CCSD(T)//ωB97X-D3(BJ) gives the dissociation of WHCl$_{5}$ into WCl$_{5}$ and H in the gas phase (remark: not checked against measurements) a bond cleavage energy at 0 K of 1.35 eV.
PBE0-D3(BJ)//ωB97X-D3(BJ) gives the gas-phase dissociation Fe(CO)4(N2) → Fe(CO)4 + N2 (remark: not checked against measurements; the double hybrid and the other functionals disagree; a ground state's spin is unsure) a bond cleavage energy at 0 K of 0.47 eV.
CCSD(T)//ωB97X-D3(BJ) predicts that the gas-phase dissociation SnCl2(NMe3) → SnCl2 + NMe3 (remark: not checked against measurements) has a bond cleavage energy at 0 K of 1.23 eV.
B2GP-PLYP-D3(BJ)//ωB97X-D3(BJ) predicts that the gas-phase dissociation Fe(CO)4(PF3) → Fe(CO)3(PF3) + CO (remark: not checked against measurements; the double hybrid and the other functionals disagree; a ground state's spin is unsure; spin-contaminated) has a bond cleavage energy at 0 K of 3.22 eV.
CCSD(T)//ωB97X-D3(BJ) predicts that the gas-phase dissociation GeCl2(OEt) → GeCl(OEt) + Cl (remark: not checked against measurements) has a bond cleavage energy at 0 K of 1.78 eV.
r²SCAN-D4//ωB97X-D3(BJ) predicts that the loss of CO from Fe(CO)$_{3}$(PF$_{3}$) to give Fe(CO)$_{2}$(PF$_{3}$) in the gas phase (remark: not checked against measurements; the double hybrid and the other functionals disagree; a ground state's spin is unsure) has a bond cleavage energy at 0 K of 1.82 eV.
CCSD(T)//ωB97X-D3(BJ) predicts that the dissociation of ZrCl$_{3}$(O$_{2}$CH) into ZrCl$_{2}$(O$_{2}$CH) and Cl in the gas phase (remark: not checked against measurements) has a bond cleavage energy at 0 K of 4.72 eV.
PBE0-D3(BJ)//ωB97X-D3(BJ) gives the gas-phase dissociation ScCl2(NEt2) → ScCl(NEt2) + Cl (remark: not checked against measurements) a bond cleavage energy at 0 K of 5.25 eV.